According to r2SCAN, with faces that a learned potential relaxed and DFT didn't, CsTi2Ru4As2 (I4/mmm) has a formation energy of a 5 nm particle, from slabs that a learned potential relaxed and DFT didn't of -0.319 eV per atom.

According to r²SCAN, NbPt (011) (Pmma, no. 51) has a work function of 4.5 eV.

At the r2SCAN+rVV10 level, CdIn4As4Te (I-4) shows a shear modulus of 24 GPa and a Young's modulus of 62 GPa.

According to r2SCAN+rVV10, NaLu<sub>2</sub>CuSe<sub>4</sub> (P2/m, no. 10) has a density of 6.79 g/cm³, an energy above competing phases of 5 meV/atom and a cohesive energy of 4.79 eV/atom.

According to r2SCAN+rVV10, Sc2Mg2Ag (I4/mmm) has a density of 3.76 g/cm³, an energy above competing phases of 13 meV/atom, a cohesive energy of 3.16 eV/atom and a states at Fermi level of 0.69 per eV per atom.

At the r²SCAN level, Li<sub>3</sub>Ti<sub>3</sub>V<sub>5</sub>Co<sub>8</sub>Ge<sub>8</sub> (R3m, no. 160) shows a formation energy of -0.4 eV per atom.

At the r²SCAN level, Li<sub>24</sub>CuZn<sub>7</sub>P<sub>4</sub> (0001) (P3m1, no. 156) (remark: on the first side of (0001), next to Cu, Li and Zn) shows a barrier to splitting adsorbed N2 in r2SCAN of 0.75 eV, a transition-state energy for splitting N2 in r2SCAN of -0.09 eV and an energy of N2's fragments side by side in r2SCAN of -0.97 eV.

According to r²SCAN, Pb<sub>3</sub>In<sub>2</sub>Te<sub>3</sub>I<sub>2</sub> (011) (Cmcm, no. 63) has a surface energy of 0.1 J/m².

According to r²SCAN, MgF2 (Pbcn) has a density of 3.22 g/cm³, an energy above competing phases of 7 meV/atom and a cohesive energy of 4.98 eV/atom. When MgF2 (P42/mnm) is measured, the density is 3.18 g/cm³ (Irtran 1) and the cohesive energy is 5.08 eV per atom.

According to r²SCAN, Ta<sub>2</sub>VRe<sub>3</sub> (P6<sub>3</sub>/mmc, no. 194) has a bulk modulus of 290 GPa.

According to r²SCAN, Ti<sub>2</sub>Co<sub>2</sub>SnTe (I-42d, no. 122) has a bulk modulus of 149 GPa.

According to r²SCAN, Al8Co16Mn7Y (Fm-3m, No. 225) has a calculated band gap of 0.0 eV.

According to r²SCAN, ReRuB<sub>3</sub> (P6<sub>3</sub>mc, no. 186) has a formation energy of -0.4 eV per atom.

At the r²SCAN level, Sc<sub>2</sub>Rh<sub>3</sub>Si<sub>2</sub> (Ibam, no. 72) (elements: metals) shows an energy of the cheapest swap of two unlike atoms of 1.57 eV.

According to HSE06, TaTeI<sub>3</sub> (C2/c, no. 15) has a calculated band gap of 1.6 eV.

At the r2SCAN+rVV10 level, the (010) surface of GdCuHg7Zn7Se8S8 (Cm) shows a surface energy of 0.5 J/m².